First-principles data

We ran DFT (r2SCAN) on WHfO5 (space group C2/m, #12) (Cm order with 86% unlike pairs) (remark: doubtful: it includes the strain energy of another functional's geometry) and found that its energy relative to the Pm ordering is -83.99 meV/atom.
We ran DFT (r2SCAN) on Zr2NbCN2 (space group Cm) (Cm order with 44% unlike pairs) and found that its energy relative to the Pm ordering is -8.546 meV/atom.
When ordered CdS0.5Se0.5 (space group Pmc21, #26) (Pmc21 order with 25% unlike pairs) is calculated with Stillinger-Weber (force field), the energy relative to the Pm ordering is 1.359 meV/atom.
We ran PBE+D3 on In2GaAlSb4 (space group Fmm2) (remark: doubtful: it includes the strain energy of another functional's geometry) and found that its energy relative to the Pm ordering is -0.736 meV/atom.
We ran rev-vdW-DF2 on Ge4SSe3 (space group Cm) and found that its energy relative to the Pm ordering is -0.651 meV/atom.
When ordered TaS0.5Se1.5 (space group Cm, #8) is calculated with PBE+D3(BJ), the energy relative to the Pm ordering is -0.147 meV/atom.
When ordered Sc0.5Al0.5BN2 (space group P1, #1) (P1 order with 67% unlike pairs) is calculated with MACE-MPA-0 (machine-learned potential) (remark: doubtful: the cells may differ in a second way, such as a distortion that only some of them made, so their differences needn't come from the stated change), the energy relative to the Pm ordering is -315.2 meV/atom.
We ran hybrid DFT (HSE06) on ScInAl2N4 (space group P1) (P1 order with 67% unlike pairs) (remark: doubtful: it includes the strain energy of another functional's geometry) and found that its energy relative to the Pm ordering is -6.456 meV/atom.